DFT results

compound	system	theory	remark	relative energy (polar Pca2_1 film = 0) [meV per formula unit]
orthorhombic HfO2 (space group Pbca, antipolar)	pinned to the (101) surface mesh of the polar phase at -1% biaxial strain, own lowest-energy film orientation	DFT-LDA	not checked against measurements	-22.5